{"compound": "C2H6 adsorbed on Si-terminated TiSi(210) (axes b < c < a)", "method": "rev-vdW-DF2", "longest intra-adsorbate C-H bond length [Å]": 1.12, "d_C–C of the adsorbed species [Å]": 1.52}
{"compound": "C2H6 adsorbed on Ru(0001)", "method": "rev-vdW-DF2", "longest intra-adsorbate C-H bond length [Å]": 1.12, "d_C–C of the adsorbed species [Å]": 1.52}
{"compound": "C2H6 on β-Mo2N(001) with both Mo and N atoms in the terminating layer", "method": "rev-vdW-DF2", "longest intra-adsorbate C-H bond length [Å]": 1.12, "d_C–C of the adsorbed species [Å]": 1.52}
{"compound": "C2H6 adsorbed on CsCl-type RuSi(110) with Ru/Si termination", "method": "rev-vdW-DF2", "longest intra-adsorbate C-H bond length [Å]": 1.11, "d_C–C of the adsorbed species [Å]": 1.52}